First-principles data

| Compound | Space group | System | Method | Activation barrier for 3D O migration via the vacancy mechanism (cell charge q = 0) [eV] |
|---|---|---|---|---|
| Ba3Ge4Ta6O26 | P-62m | ion: O, by: vacancy, charge: 0, directions: 3 | r²SCAN (on a learned potential's structures, which DFT didn't relax again where its forces were small, with any size correction from that potential's own relaxations) | 3.80 |